First-principles data

formula & symmetry & case & theory & substitution energy [eV] \\
\hline
β-NaFeO2-type magnesium silicon nitride & - & vanadium incorporated on the Si sublattice, 1 in 8 & r2SCAN & 1.57 \\
Al6Ge5 & R-3c & Ni incorporated on the Al sublattice (Ni_{Al}), 1 in 24 & HSE06 & 1.03 \\